[r2SCAN meta-GGA] FrAmNb2O7 [Pmc21]: local magnetic moment on Am = 5.42 μ_B
[r2SCAN meta-GGA] V6FeRu [Cmmm]: local magnetic moment on Fe = 1.40 μ_B, local magnetic moment on Ru = 0.14 μ_B
[r2SCAN meta-GGA] inverse Heusler TiFe2Co: mean net atomic charge of Ti from Bader analysis = 1.33 e, mean net atomic charge of Fe from Bader analysis = -0.31 e, mean net atomic charge of Co from Bader analysis = -0.71 e
[r2SCAN meta-GGA] Sc3RuIn3Ge2 [P-62m]: shortest In–Ge bond length = 2.71 Å, shortest Ru–In bond length = 2.72 Å, shortest Sc–Ru bond length = 2.85 Å